{"compound": "thorium diffusion along the Σ11 (113)[1-10] symmetric tilt grain boundary in face-centered cubic iridium", "method": "r2SCAN meta-GGA", "remark": "this method missed its lab check", "Th_Ir–V_Ir pair migration barrier along [1-10] [eV]": 4.42, "Th_Ir–V_Ir pair migration barrier along [33-2] [eV]": 4.87}